CoNi₃GeSi₃ [#6] by DFT-PBE -> formation energy -0.4 eV atom⁻¹
Pb₃HfNb₂O₉ [#65], (001) in-plane biaxial strain of +2.4% by DFT-PBEsol -> computed bandgap energy 0.0 eV
CrPtO₂ [#12], (010) in-plane biaxial strain of -1% by CHGNet 0.3.0 (machine-learned potential) (remark: doubtful) -> E_strained − E_unstrained 1.660 meV per atom, ⟨σ∥⟩ (tension positive) -2.325 GPa
W2MoO9 [Cmmm], +0.75% shear strain between [100] and [010] by DFT-PBE -> E_strained − E_unstrained 0.655 meV per atom, shear stress 1.996 GPa
PbSi₃C₂Ge₂ [#35] by GFN1-xTB (tight binding) -> mean atomic volume 17 Å^3/atom
CsRbFCl [#99], +1% uniaxial strain parallel to [110] by DFT-PBE -> mean transverse strain ε_trans -0.263 %
ordered Hf₀.₅Zr₀.₅Se₂, 2D sheet by DFT-PBEsol -> lattice parameter a 3.723 Å, unit-cell edge length b 6.449 Å, mean nearest-neighbor separation 2.658 Å, height difference Δz between the highest and lowest atoms 3.158 Å
ordered In₀.₂₅Ga₀.₇₅S [#156] by r²SCAN+D3(BJ) -> formation energy -0.8 eV atom⁻¹
Cs₂Ba₂Cl₃Br₃ [#25] by DFT-PBEsol -> mean atomic volume 44 Å^3/atom
half-Heusler HfPtGe by DFT (LDA) -> mean atomic volume 19 Å^3/atom
Ta₂WCN₂ [#38] by r²SCAN+rVV10 -> mean atomic volume 11 Å^3/atom
rock-salt CaTe [Fm-3m], -2% uniaxial strain along [001] by GW (G₀W₀@PBE) -> computed min. direct gap 3.846 eV